| Crystal | Symmetry | System | Theory | Remark | Result |
|---|---|---|---|---|---|
| palladium tin sulfide PdSnS | P213 | - | r2SCAN+rVV10 | - | shear modulus 51 GPa; Young's modulus 133 GPa |
| aluminum molybdenum oxide AlMoO3 | R3m | temperature: 300 | Boltzmann equation in PET-OMat, on a structure that the potential relaxed and DFT didn't | without scattering by spins | lattice thermal conductivity along b at 300 K by the Boltzmann equation in a learned potential 60.77 W/(m K); lattice thermal conductivity along c at 300 K by the Boltzmann equation in a learned potential 36.95 W/(m K) |
| silver indium selenide Ag2In4Se7 | C2 | - | DD-RSH-CAM with spin-orbit coupling | - | calculated band gap 1.5 eV |
| CuAlSi2As4 | Pc | - | DFT (r2SCAN) | - | lattice thermal conductivity along a at 300 K by the Boltzmann equation in r2SCAN 25.34 W/(m K); lattice thermal conductivity along b at 300 K by the Boltzmann equation in r2SCAN 23.84 W/(m K); lattice thermal conductivity along c at 300 K by the Boltzmann equation in r2SCAN 26.09 W/(m K); free path beyond which half of the heat is carried at 300 K by the Boltzmann equation in r2SCAN 362.7 nm; mean lattice thermal conductivity with one isotope of each element at 300 K by the Boltzmann equation in r2SCAN 25.35 W/(m K); share of the heat-carrying phonons' scattering that is by four-phonon collisions at 300 K by the Boltzmann equation in r2SCAN 10.6 % |
| Y2O2Te | C2/c | - | DFT (r2SCAN) | - | bulk modulus 65 GPa |
| sodium platinum sulfide NaPt2S3 | R-3m | - | optB86b-vdW | - | volume 20 Å³/atom |
| zinc scandium titanium nitride ZnSc8Ti9N18 | C2/m | - | DFT (r2SCAN) | - | magnetic moment 0.0 μB/atom |
| magnesium zinc nitride MgZn2N2 | P-3m1 | - | derived from AMSET without the carriers' screening of phonons (r2SCAN's bands fitted to HSE06's, with spin-orbit coupling), and from the phonons' Boltzmann equation (r2SCAN) | - | peak figure of merit with electrons at 600 K for the lattice scaled from 300 K 0.090 |
| vanadium boride VB | I41/amd | - | DFT (r2SCAN) | - | shear modulus 245 GPa; Young's modulus 573 GPa |
| Tl3PbZrTe4I | P41 | temperature: 300 | Boltzmann equation in r2SCAN+rVV10 | - | mean lattice thermal conductivity in r2SCAN with dispersion forces at 300 K 0.41 W/(m K); lattice thermal conductivity in its worst direction at 300 K by the Boltzmann equation in r2SCAN 0.38 W/(m K); ratio of the best direction's lattice thermal conductivity to the worst's at 300 K by the Boltzmann equation in r2SCAN 1.17; mean width of the phonons, as a share of their frequency, at 300 K by the Boltzmann equation in r2SCAN 6.89 %; share of the lattice thermal conductivity that is tunnelling between modes at 300 K by the Boltzmann equation in r2SCAN 42.19 % |
| gold scandium gallium oxide Au4ScGa3O8 | P63/mmc | temperature: 300, grain: 50 | Boltzmann equation in PET-MAD, on a structure that the potential relaxed and DFT didn't | - | mean lattice thermal conductivity at 300 K by the Boltzmann equation in a learned potential 12.62 W/(m K); lattice thermal conductivity in its best direction at 300 K by the Boltzmann equation in a learned potential 18.70 W/(m K); lattice thermal conductivity in its worst direction at 300 K by the Boltzmann equation in a learned potential 9.58 W/(m K); ratio of the best direction's lattice thermal conductivity to the worst's at 300 K by the Boltzmann equation in a learned potential 1.95; mean lattice thermal conductivity with one isotope of each element at 300 K by the Boltzmann equation in a learned potential 12.81 W/(m K); mean width of the phonons, as a share of their frequency, at 300 K by the Boltzmann equation in a learned potential 1.87 % |
| YTaOsPtSb2 | Pmn21 | (010) surface | DFT (r2SCAN) | - | ionization potential 3.5 eV |
| CsCuO2 | R-3 | - | r2SCAN+U | - | shear modulus 10 GPa; Young's modulus 26 GPa |
| CuAuInAlTe4 | I-4 | temperature: 300 | DFT (r2SCAN) | - | lattice thermal conductivity in its best direction at 300 K by the Boltzmann equation in r2SCAN 0.72 W/(m K); mean lattice thermal conductivity with one isotope of each element at 300 K by the Boltzmann equation in r2SCAN 0.65 W/(m K); share of the heat-carrying phonons' scattering that is by four-phonon collisions at 300 K by the Boltzmann equation in r2SCAN 31.5 %; free path beyond which half of the heat is carried at 300 K by the Boltzmann equation in r2SCAN 8.3 nm; lattice thermal conductivity along a at 300 K by the Boltzmann equation in r2SCAN 0.72 W/(m K); lattice thermal conductivity along b at 300 K by the Boltzmann equation in r2SCAN 0.72 W/(m K) |
| Ag2SiTe3 | Cmc21 | - | hybrid DFT (HSE06) | - | calculated least direct gap 1.36 eV |
| (312)-oriented Nb12Ge3Sb surface | Fm-3 | - | DFT (r2SCAN) | - | work function 3.8 eV |